First-principles data

compound & symmetry & system & functional & remark & result \\
\hline
amorphous indium-zinc oxide (2:1 In:Zn) & - & O atom (bonded to 2 In and 2 Zn at 1.93 to 2.42 Å), defect-free, quenched sample 6 & HSE06 on r2SCAN geometries & such values missed their lab check; a learned potential made the glass & ¹⁷O quadrupolar coupling constant C_Q 6.02 MHz \\
amorphous indium-zinc oxide (1:5 In:Zn) & - & O atom (neighbours Zn at 1.94 Å (which has 4 O), Zn at 1.95 Å (4 O), In at 2.11 Å (5 O); 3.9 Å from the defect) at an O vacancy (charge 0; the missing O was bonded to 1 In and 3 Zn; nearest metals Zn at 1.6 Å, Zn at 2.1 Å, Zn at 2.3 Å, In at 2.6 Å and Zn at 3.3 Å), 1 eV broadening, energy scale calibrated to ZnO's measured peak & r2SCAN with a full core hole & not checked against measurements; a learned potential made the glass & σ_peak (O K-edge absorption, 1st of 3 peaks) 0.85 Mb; oxygen K-edge photoabsorption cross section at peak 2 of 3 0.83 Mb; O K-edge NEXAFS cross section at the 3rd of 3 maxima 0.37 Mb \\
aqueous [Au(NO3)2(H2O)2]⁺ ion & - & square planar, singlet, ligand bound by 2 O; ligand, in any protonation state: nitrate & ωB97M-V/SMD//B3LYP-D4 with 12 explicit outer waters & - & total IAO charge on the outer water molecules 0.61 e \\
sinoite (disilicon dinitride oxide) & - & chromium incorporated on the silicon sublattice, charge +1, spin 1/2, about C1 symmetry, nucleus: Si with 1 O at 1.61 Å and 3 N at 1.70 to 1.77 Å, 3.0 Å from the atom with the most spin & DD-PBE0 on HSE06 geometries & the isotropic part lacks core polarization & isotropic ²⁹Si hyperfine parameter A_iso -24.4 MHz; anisotropic HF interaction constant b for ²⁹Si (defined by A∥ = a + 2b) -2.14 MHz \\
amorphous gallium-zinc oxide (1:2 Ga:Zn) & - & O atom (bonded to 4 Zn; 2.70 Å from the defect) at an O vacancy holding one H (charge -1; as H on metal; the missing O was bonded to 1 Ga and 3 Zn; nearest metals Ga at 1.8 Å, Zn at 2.1 Å, Zn at 2.2 Å, Zn at 2.8 Å and Zn at 3.2 Å) & DFT (r2SCAN) & such values missed their lab check; a learned potential made the glass; metals trap two of the electrons, and in HSE06 such forms are almost never as stable as charge +1 & ¹⁷O quadrupolar coupling constant C_Q -2.62 MHz; electric-field-gradient (EFG) asymmetry η 0.69 \\
otherwise uncovered (110) surface of GaAs & - & reaction Al(CH3)2* → AlCH3* + CH3* (decomposition of an adsorbed fragment; the group's CH3 moves to a surface Ga atom that is bonded to its site, and its Al atom bonds to a surface As atom that is two bonds from its site) at two bonded surface atoms (Ga-CH3 and As-Al(CH3)2), 1.35 nm² cell & rev-vdW-DF2//r2SCAN+rVV10 & r2SCAN+rVV10 missed its lab check on barriers; the surface rearranged as it relaxed & ΔE‡ (from the start of the path) 0.54 eV; activation energy for the back reaction 0.18 eV \\
bare Al(111) & - & surface Al atom (bonded to 6 Al, and to Cl of the adsorbate; 0.3 Å above the adsorbate-free surface's top heavy atom) beside the adsorbed product of the step SiH2Cl* → SiH2* + Cl* (earlier: SiH2Cl2 dissociates at its bond to Cl), coverage 0.91 per nm² & PBEsol ΔSCF on r2SCAN+rVV10 geometries & its lab check passed, but had no case like this; the product may have lower forms & Al 2p3/2 binding energy (referenced to the Fermi level, calibrated to one measured line) 73.00 eV; ΔE_B(Al 2p3/2) relative to the substrate line 0.35 eV \\
iridium monosilicide (IrSi) & Pnma & one S atom captured by the Si monovacancy, S next to 6 Ir and 2 Si & DFT (r2SCAN) & - & shortest sulfur-iridium distance 2.38 Å; shortest sulfur-silicon distance 2.80 Å; distance from S to the nearest ideal Si lattice site (vacant) 0.07 Å \\